DFT results

* θ-CuAl₂ (5̄ 3̄ 4)/(3̄ 2 1) asymmetric 31° grain boundary doped with interstitial carbon, 95 sites prescreened with a machine-learned potential, this one at rank 3 from the most stable, 0.91 solute atoms per square nanometre: RPBE (remark: not checked against measurements) impurity segregation energy measured from its most stable position in bulk CuAl₂ (negative if trapped) -0.32 eV